Calculated properties

Calculations on the band of the bend of SiH bonded to Ge and two Si (2 modes per cell) beside the reacting site before the step BH3(g) → BH2* + H* (at two bonded surface atoms (bare Ge and bare Ge)) on otherwise H-passivated (110) surface of Si (1.3 nm² cell) with r2SCAN+rVV10 (remark: not checked against measurements) yield an infrared intensity (per cell, field normal to the surface) of 1.3 km/mol.
With PBEsol ΔSCF on r2SCAN+rVV10 geometries, we obtain for a Si atom (in C3H9Si; bonded to 3 C, and to O of the surface) of reacted SiMe3Cl (split into C3H9Si (on O) and Cl (on Sn)) on bare (110) surface of rutile SnO2 (coverage 0.78 per nm²) (remark: its lab check passed, but had no case like this; other products may be lower) a core-level Si 2p3/2 binding energy (from the vacuum level of the adsorbate-free surface, calibrated to one measured line) of 106.50 eV.
Calculations on MoO2I2(ads) on B-precovered Mo(321) with an B areal density of 16.2 × 10^14 cm⁻² (1.11 nm² cell) with rev-vdW-DF2 (remark: it may split as it lands; the search may have missed a lower arrangement of the layer) yield a shortest bond from adsorbate Mo to surface B of 2.14 Å, a shortest bond from adsorbate Mo to surface Mo of 2.64 Å, a shortest bond from adsorbate I to surface Mo of 2.91 Å, a shortest bond from adsorbate O to surface Mo of 2.00 Å, a shortest bond from adsorbate O to surface B of 1.41 Å and a longest Mo-I bond length within the adsorbate of 3.01 Å.
Calculations on S(O)-H(i) in α-quartz SiO2 (net spin 1 μB at charge +2 and 0 μB at charge +1, in a metastable form at charge +1) with r2SCAN meta-GGA (remark: the same atoms are lower as another defect; the pair isn't bound at some charges; one charge would lose its carrier to a band; such barriers missed their lab check, and real ones can be far lower) yield a classical capture barrier from the configuration-coordinate curves (hole capture at charge +1) of 0.55 eV.
Calculations on Sn(Hf)-Li(i) in monoclinic HfO2 (charge +1, atom: O with 1 Li at 2.02 Å, 1 Sn at 2.15 Å and 3 Hf at 2.25 to 2.37 Å, 2.0 Å from the defect) with HSE06 ΔSCF on r2SCAN geometries (remark: such values missed their lab check) yield a core-level O 1s binding-energy shift (relative to the same site in the perfect crystal) of 0.39 eV and a core-level O 1s binding-energy shift (relative to the mean over O's sites in the perfect crystal) of 0.65 eV.
With r2SCAN-D4//ωB97X-D3(BJ), we obtain for the gas-phase ion-pair formation e⁻ + PH2(SMe) → PH2⁻ + SMe⁺ (rearranged) + e⁻ (remark: not checked against measurements) a thermochemical threshold energy at 0 K of 9.45 eV.
With DD-PBE0 on HSE06 geometries, we obtain for Cd(In) in cubic In2O3 (charge 0, spin 1/2, on the In site with 6 O at a mean 2.19 Å, about C2 symmetry, nucleus: In with 6 O at 2.13 to 2.24 Å, 2.24 Å from the atom with the most spin, mean of 2 alike) a net spin on the atom (in its Voronoi cell) of -0.004 electrons.
Calculations on the band of the rock of CH3 bonded to Si (the highest in wavenumber of 3 such; one mode per cell) at the reacting site after the step O-H* + O-SiMe2(NMe2)* → (O)2SiMe2* + HNMe2 (earlier: SiMe2(NMe2)2 binds at O-H and loses NMe2 as HNMe2) on hydroxylated α-Al2O3(0001), with 15.3 bridging OH per nm² (1.4 nm² cell) with rev-vdW-DF2 (remark: not checked against measurements; the product may have lower forms) yield an infrared intensity (per cell, field normal to the surface) of 1.1 km/mol.
Calculations on an O atom (neighbours Ga at 1.88 Å (which has 4 O), Ga at 2.00 Å (5 O), In at 2.18 Å (5 O), In at 2.28 Å (5 O); 2.24 Å from the defect) at an O vacancy (charge 0; the missing O was bonded to 3 In; nearest metals In at 1.7 Å, In at 2.1 Å, In at 2.4 Å, Ga at 2.9 Å and Ga at 3.5 Å) in a-InGaZnO4 (cooling rate 3 K/ps) (1 eV broadening, energy scale calibrated to ZnO's measured peak) with r2SCAN with a full core hole (remark: not checked against measurements; a learned potential made the glass) yield a peak cross-section of the O K-edge absorption (1st of 4 peaks) of 1.13 Mb, a peak cross-section of the O K-edge absorption (2nd of 4 peaks) of 0.86 Mb, a peak cross-section of the O K-edge absorption (3rd of 4 peaks) of 0.90 Mb and a peak cross-section of the O K-edge absorption (4th of 4 peaks) of 0.45 Mb.
Calculations on Ga on Hf's site next to W on Hf's site in HfZrO4 [Pc] (polar orthorhombic phase, Hf and Zr in alternate (001) planes, charge -2, spin 3/2, about C1 symmetry, nucleus: Hf with 7 O at 2.04 to 2.26 Å, 3.43 Å from the atom with the most spin) with DD-PBE0 on HSE06 geometries (remark: hardly checked against measurements for such a metal; the isotropic part lacks core polarization) yield an isotropic ¹⁷⁷Hf hyperfine coupling a of 4.55 MHz and an axial ¹⁷⁷Hf hyperfine coupling b (A∥ = a + 2b) of 0.20 MHz.
With r2SCAN+rVV10 on rev-vdW-DF2 geometries, we obtain for an ordered monolayer of the alcohol C8H18O (R-OH → RO* + H*, R = octyl, H* on a surface anion) on bare monoclinic ZrO2(001) (3.73 molecules per nm², 1 per cell) (remark: this kind of calculation missed its lab check; such changes were mostly too negative; the surface may rebuild to a lower form) a change in work function on coating (the step in the vacuum level, with no band bending) of -1.13 eV.
Calculations on the reaction RuCp2* → Ru(Cp)* + (Cp)* on Ru(10-15) precovered with 8.9 CO per nm² (1.69 nm² cell) with harmonic transition-state theory on optB88-vdW//rev-vdW-DF2 (remark: the same calculation in rev-vdW-DF2 missed its lab check on clean surfaces' barriers; an adsorbate's ring lies on the surface, and has nearly left its metal; the saddle has no imaginary mode on a rigid slab; may be too fast, as any rise to the separated fragments isn't counted) yield a log10 of the forward rate constant in s⁻¹ (200 °C) of 1.0, a log10 of the forward rate constant in s⁻¹ (300 °C) of 3.0 and a log10 of the forward rate constant in s⁻¹ (400 °C) of 4.4.
Calculations on Al(Si)-Y(Zr) in zircon (ZrSiO4) (charge -1, spin 1/2, about Cs symmetry, nucleus: Zr with 8 O at 2.11 to 2.28 Å, 2.28 Å from the atom with the most spin) with r2SCAN on HSE06 geometries (remark: the isotropic part lacks core polarization; in a test radical the isotropic part was over 25% off the all-electron value) yield an axial ⁹¹Zr hyperfine coupling b (A∥ = a + 2b) of 0.46 MHz.
With harmonic transition-state theory on r2SCAN+rVV10//rev-vdW-DF2, we obtain for the reaction Ta((CH3)3CN)(N(CH3)2)3(NH2)* → Ta((CH3)3CN)(N(CH3)2)3* + NH2* on N-terminated ε-TaN(10-11) (remark: the same calculation in rev-vdW-DF2 missed its lab check on barriers) a log10 of the forward rate constant in s⁻¹ (200 °C) of 9.5, a log10 of the forward rate constant in s⁻¹ (300 °C) of 9.9, a log10 of the forward rate constant in s⁻¹ (400 °C) of 10.2 and a log10 of the backward rate constant in s⁻¹ (300 °C, per site at unit coverages) of 0.6.
With rev-vdW-DF2, we obtain for an ordered monolayer of the carboxylic acid C8H8O2 (R-COOH → RCOO* + ½ H2, R = benzyl) on bare Ir(111) surface (4.49 molecules per nm², 2 per cell) (remark: this kind of calculation missed its lab check; such changes were mostly too negative) a change in work function on coating of -1.94 eV.
Calculations on La-substituted rutile TiO2 with interstitial lithium (16-f.u. supercell, 1 La_Ti, 1 Li_i) (lowest arrangement found, stress-free, space group P1, the ideal rutile cell's axes a ≤ b) with DFT (PBEsol) (remark: not checked against measurements; the rutile cell is partly reconstructed; the rutile cell can't hold a distortion that may lower it) yield a lattice constant a of 4.645 Å, a lattice constant b of 4.695 Å, a lattice constant c of 2.994 Å, a volume per formula unit of 32.64 Å³ and a largest deviation of a cell angle from 90° of 1.1 degrees.